Computed values

Calculations on Me-amd adsorbed on Al/Ni-terminated NiAl(110) (Me-amd: N,N'-dimethylacetamidinate) with optB88-vdW//rev-vdW-DF2 (remark: the same calculation in rev-vdW-DF2 missed its lab check) yield an E_form (ref. CH4(g), NH3(g), H2(g)) of 2.98 eV.
With optB88-vdW//rev-vdW-DF2, we obtain for SiH2OC(CH3)(CHC(CH3)(O)) on Ni(111) (remark: the same calculation in rev-vdW-DF2 missed its lab check; some starts fell apart, so it may be short-lived) an E_form using CH4, H2O, SiH4 and H2 gases as references of 2.53 eV.